Computed values

DFT-r2SCAN predicts that rhombohedral In₃GaSe₃S (R3m) (applied [112̄0]–[0001] shear of +3.6%) has a computed direct band gap of 0.898 eV.
BLYP gives tetragonal Ti₃WRu₃Co (P4mm) (remark: doubtful: the run may have ended in a false, metastable or unconverged electronic or spin state) a magnetic moment of 0.00 μ_B/atom.
rVV10 predicts that trigonal Ga₇AlSe₈ (P3m1) (remark: without LO-TO splitting) has an ω_max(Γ) of 391 cm⁻¹.
DFT-PBEsol gives Hg3Cd2S5 (R-3m) a computed band gap Eg of 0.00 eV.
DFT-PBEsol predicts that tetragonal MgZnSe₂ (P4/mmm) has an E_form of -0.82 eV/atom.
mBEEF predicts that tetragonal ZrRu₅Si₄ (P4/mmm) has a computed band gap Eg of 0.00 eV.
PET-OMat-S (machine-learned potential) predicts that ZrIrAs (P4/nmm) has a mean atomic volume of 20.5 Å³ per atom.
In experiments on HgO (montroydite, Pnma), the refractive index is 2.5 (at 589 nm). DFT (LDA) gives hexagonal HgO (mercury monoxide) (P6₃mc) (remark: doubtful) a power reflection coefficient at 589 nm of 25.66 %, a n at 589 nm of 2.681, an absorption index k at 589 nm of 0.935, a n at 193 nm of 1.759 and an absorption index k at 193 nm of 1.006.
DFT-PBEsol predicts that cubic RbHgBr₃ (Pm3̄m) has a mean atomic volume of 33.7 Å³ per atom.
DFT-PBEsol predicts that rhombohedral KGdTe₂ (R3̄m) has a magnetic moment of 1.75 μ_B/atom.
rev-vdW-DF2 gives orthorhombic VW₃Se₈ (Pmm2) (biaxially strained by -1.5% in the (010) plane) a D(E) averaged from about 0.4 eV below to about 0.4 eV above EF of 0.362 states/eV per atom, a total energy per atom referenced to zero strain of 6.384 meV per atom and an average in-plane stress (tensile positive) of -3.414 GPa.
TM gives trigonal KCrOsO₆ (P312) a power reflection coefficient at 589 nm of 22.46 %, a n at 589 nm of 2.687, an absorption index k at 589 nm of 0.518, a n at 193 nm of 1.520 and an absorption index k at 193 nm of 0.643.
DFT-HSE06 predicts that monoclinic RbKCu₄Cl₄I₂ (Pm) has a lattice constant a of 7.391 Å, a b of 5.454 Å, a unit-cell edge length c of 9.046 Å, a calculated density of 3.793 g/cm³, an average nearest-neighbor distance ⟨dNN⟩ of 2.561 Å and an angle β between the conventional lattice vectors a and c of 111.6 degrees.
DFT-r2SCAN gives Mn7Ru (I4/mmm) (remark: not the ground state; doubtful) a calculated density of 9.249 g/cm³, an average nearest-neighbor distance ⟨dNN⟩ of 2.445 Å, a lattice constant a of 3.521 Å, a unit-cell edge length c of 14.07 Å and a mean first-shell distance at the Mn site of 2.528 Å.
rVV10 predicts that triclinic C₄H₅N₃Se (P1̄) (lattice fixed to that of C₄H₅N₃S) has an electron effective mass of 1.94 mₑ.
PBEsol+DMFT predicts that cubic MnIrCoSn (F4̄3m) ([110] axis strained uniaxially by -1%) has a max. long-lived d moment (PM state) of 3.701 Bohr magnetons and a max. instantaneous d moment of 3.833 Bohr magnetons.
DFT-r2SCAN gives orthorhombic W₂MoCo₃ (Pmm2) (pressurized to 6 GPa) a lattice constant a of 2.655 Å, a b of 3.512 Å, a unit-cell edge length c of 8.181 Å, a calculated density of 13.94 g/cm³, an average nearest-neighbor distance ⟨dNN⟩ of 2.527 Å and a distance from molybdenum to the closest atom in its first coordination shell of 2.582 Å.
DFT-HSE06 predicts that monoclinic Te₂SeSO₈ (Cm) has a distance from oxygen to the closest atom in its first coordination shell of 1.506 Å and a maximum distance from O to its first-shell neighbors of 2.049 Å.
DFT-r2SCAN gives orthorhombic Mo₄CoPt₂Ni (Amm2) a computed band gap Eg of 0.00 eV.
DFT-HSE06 gives orthorhombic W₂Co₃PtNi₂ (Pmm2) an E_form of 0.36 eV/atom.
CHGNet 0.3.0 (machine-learned potential) gives trigonal Sn₃Ti₃C₄Ge₂ (P3m1) (pressurized to 1 GPa) a mean atomic volume of 17.4 Å³ per atom.
PET-OMat-S (machine-learned potential) predicts that orthorhombic LaYAl₂O₆ (Imm2) ([100] axis strained uniaxially by +1.6%) has a mean atomic volume of 10.9 Å³ per atom.
r2SCAN+SOC gives LaRu12B6 (R-3m) a D(E) averaged from about 0.4 eV below to about 0.4 eV above EF of 0.711 states/eV per atom.
DFT-r2SCAN gives monoclinic Mg₆Te₅Se (C2/m) a bulk modulus K of 52 GPa.